First-principles data

InGaZnO4 (amorphous, quench rate = 3 K/ps), O atom (bonded to 2 In, 1 Ga and 1 Zn; 3.49 Å from the defect) at an O vacancy (charge 0; the missing O was bonded to 1 Ga and 3 Zn; nearest metals Ga at 1.6 Å, Zn at 1.8 Å, Zn at 1.8 Å, Zn at 3.1 Å and Ga at 3.4 Å)
functional: r2SCAN
remark: not checked against measurements; a learned potential made the glass; with the core hole its sign may differ
O 1s binding energy shift in the initial-state approximation, relative to the O mean in the pristine film: -0.08 eV
change in the atom's initial-state O 1s binding energy on introducing the defect: -0.01 eV